[RPBE ΔSCF on r2SCAN+rVV10 geometries] clean W(110), Cl atom (bonded to 3 W of the surface) of reacted MoO2Cl2 (split into ClMoO2 (on W) and Cl (on W)), surface coverage 0.88 nm⁻² (remark: its lab check passed, but had no case like this; other products may be lower): Cl 2p3/2 binding energy (referenced to the Fermi level, calibrated to one measured line) = 199.57 eV
[LAK] O_i defect in a TiN(001)/a-SiO2/TiN(001) capacitor stack with an added O areal density of 1.7 nm⁻², 1.8 Å from the outermost atomic plane of the electrode at interface 2, 8.6×10¹³ cm⁻² (remark: one site in one model): electron transfer to the electrode from the defect (QTAIM/Bader), number of electrons = -1.31, Bader effective charge of the O atom (negative = electrons gained) = -1.46 e